Computed values

rev-vdW-DF2 predicts that the reaction Rh(acac)3* → Rh(CH3C(O)CHC(CH2)O)(acac)2* + H* on Rh(111) precovered with 10.2 Si per nm² (1.57 nm² cell, acac: acetylacetonate) (remark: the barrier may be too high, as the path starts above the reactants' lowest state; the surface itself rearranges) has a C-H distance in the transition state (breaking bond) of 1.57 Å, a magnitude of the transition state's imaginary frequency (rigid slab) of 855 cm-1, a net Bader charge on the adsorbate in the transition state of -2.10 e and a zero-point correction to the forward barrier of -0.21 eV.
rev-vdW-DF2 predicts that CH3C(O)CC(CH2)O* → CH3C(O)CC(CH)O* + H* on Mo(110) has a C-H distance in the transition state (breaking bond) of 1.62 Å, a magnitude of the transition state's imaginary frequency (rigid slab) of 1082 cm-1, a net Bader charge on the adsorbate in the transition state of -2.38 e and a zero-point correction to the forward barrier of -0.17 eV.
rev-vdW-DF2 gives the reaction cyclo[C(CCH2)CHCH(O)CHCH]* + O* → cyclo[C(CCH)CHCH(O)CHCH]* + OH* on Ru(10-11) a C-H distance in the transition state (breaking bond) of 1.44 Å, a H-O distance in the transition state (forming bond) of 1.25 Å, a magnitude of the transition state's imaginary frequency (rigid slab) of 1540 cm-1, a net Bader charge on the adsorbate in the transition state of -2.00 e and a zero-point correction to the forward barrier of -0.12 eV.
rev-vdW-DF2 predicts that HCHO* → HCO* + H* on Ir(211) has a C-H distance in the transition state (breaking bond) of 1.37 Å, a magnitude of the transition state's imaginary frequency (rigid slab) of 381 cm-1, a net Bader charge on the adsorbate in the transition state of -0.28 e and a zero-point correction to the forward barrier of -0.11 eV.